{"compound": "SiGe3", "space_group": "P3m1", "method": "DFT (PBEsol)", "ΔE_mix vs. P63/mmc Si and P63/mmc Ge [meV/atom]": 11.26}
{"compound": "Si3Ge", "space_group": "P3m1", "method": "GFN1-xTB (tight binding)", "ΔE_mix vs. P63/mmc Si and P63/mmc Ge [meV/atom]": -66.48}
{"compound": "SiGe", "space_group": "Cmc21", "method": "PET-MAD-S 1.6 (machine-learned potential)", "ΔE_mix vs. P63/mmc Si and P63/mmc Ge [meV/atom]": 9.402}